First-principles data

HSE06//r2SCAN+rVV10 run on α-quartz SiO2(0001) with 9.7 F per nm², after adsorption of 0.7 HF per nm², 1.44 nm² cell (remark: a rebuilt layer, which a real surface needn't reach) finished: valence-band maximum (VBM) of the upper half-slab on the absolute vacuum scale = -10.07 eV, lowest unoccupied eigenvalue of the upper half of the slab, aligned to the vacuum level = -1.85 eV
HSE06//r2SCAN+rVV10 run on H-terminated 4H-SiC(0001) (one H per top Si) with 12.2 H per nm² replaced by Br, 0.98 nm² cell (remark: a rebuilt layer, which a real surface needn't reach; on the hexagonally stacked one of this polytype's two terraces; r2SCAN+rVV10 missed its lab check on level shifts) finished: valence-band maximum (VBM) of the upper half-slab on the absolute vacuum scale = -4.54 eV, lowest unoccupied eigenvalue of the upper half of the slab, aligned to the vacuum level = -3.82 eV
HSE06//r2SCAN+rVV10 run on SrO-terminated (001) surface of tetragonal SrTiO3, bare before adsorbing 14.9 HF per nm², 1.21 nm² cell (remark: a rebuilt layer, which a real surface needn't reach) finished: valence-band maximum (VBM) of the upper half-slab on the absolute vacuum scale = -7.59 eV, lowest unoccupied eigenvalue of the upper half of the slab, aligned to the vacuum level = -3.71 eV
r2SCAN+rVV10 run on clean (110) surface of rutile-phase TiO2 following HBr adsorption to a coverage of 7.8 molecules/nm², 1.15 nm² cell (remark: a rebuilt layer, which a real surface needn't reach; sensitive to the slab's thickness) finished: valence-band maximum (VBM) of the upper half-slab on the absolute vacuum scale = -7.44 eV, lowest unoccupied eigenvalue of the upper half of the slab, aligned to the vacuum level = -6.43 eV
r2SCAN+rVV10 run on Ge(110), with one H on each top Ge atom, after adsorbing 17.7 O per nm², 1.36 nm² cell (remark: a rebuilt layer, which a real surface needn't reach; this method missed its lab check on level shifts) finished: valence-band maximum (VBM) of the upper half-slab on the absolute vacuum scale = -7.10 eV, lowest unoccupied eigenvalue of the upper half of the slab, aligned to the vacuum level = -5.11 eV
HSE06//r2SCAN+rVV10 run on GaN(0001) with a mixed termination of 75% Ga–NH2 and 25% Ga–NH3, after Cl replaces 8.6 × 10¹⁴ NH2 per cm², 1.05 nm² cell (remark: the polar slab has an unscreened field) finished: valence-band maximum (VBM) of the upper half-slab on the absolute vacuum scale = -7.05 eV, lowest unoccupied eigenvalue of the upper half of the slab, aligned to the vacuum level = -3.49 eV
HSE06//r2SCAN+rVV10 run on rearranged fluorinated m-HfO2(-111) with surface F, after HF adsorption to a coverage of 0.8 nm⁻², 1.31 nm² cell (remark: a rebuilt layer, which a real surface needn't reach) finished: valence-band maximum (VBM) of the upper half-slab on the absolute vacuum scale = -10.41 eV, lowest unoccupied eigenvalue of the upper half of the slab, aligned to the vacuum level = -3.73 eV